{"compound": "monoclinic AgAu₃Hg₁₀Mg₂", "space_group": "Cm", "method": "r²SCAN", "avg. NN distance at the Hg site (12 neighbors) [Å]": 3.298}